When H interstitial near the HfO2–Ge(001) interface (3.9 Å into Ge, measured from interface 1, the upper (001) Ge face in contact with HfO2, 1 Ge bonds (q = +1), 1 Ge bonds (q = -1)) is calculated with HISS (remark: one site in one model; shallow levels aren't counted; includes a wider rearrangement of the stack; its depth differs with its charge), the charge state stable for all Fermi levels in the Ge band gap is 1 e. We ran TASK on substitutional N_Ge near the interface of GeO2 with an Ge(001) substrate (in the germanium, 4.0 Å away from interface 1) (remark: one site in one model; shallow levels aren't counted) and found that its charge state stable for all Fermi levels in the Ge band gap is -1 e. We ran r2SCAN on H interstitial near the Al2O3–Ge(001) interface (5.8 Å into the amorphous Al2O3 from interface 2, the lower (001) face of Ge against Al2O3, bonded to 1 O at charge +1, bonded to 2 Al at charge -1) (remark: one site in one model; shallow levels aren't counted; includes a wider rearrangement of the stack) and found that its charge state stable for all Fermi levels in the Ge band gap is 1 e.